DFT results

| Crystal | System | Functional | Remark | Transition level below conduction band (+1/-1, between each charge's most stable site, counting only the hydride at -1) [eV] | Transition level below conduction band (+1/-1, between each charge's most stable site) [eV] |
|---|---|---|---|---|---|
| amorphous indium tungsten zinc oxide (In:W:Zn = 3:1:2 in atomic ratio) with interstitial hydrogen | simulation cell of 155 atoms, sample ID 5 | r2SCAN | a learned potential made the glass; not checked against measurements; the RPA puts such levels lower in energy | -0.47 | 0.16 |